Computed values

compound; case; method; remark; shortest bond from adsorbate O to surface Rh [Å]; longest O-H bond length within the adsorbate [Å]; O-O bond length within the adsorbate [Å]
H2O2 on Cl-precovered Rh(111) (6.0 Cl/nm²); 1.01 nm² cell; rev-vdW-DF2; an adsorbed state may be short-lived; 2.18; 0.99; 1.49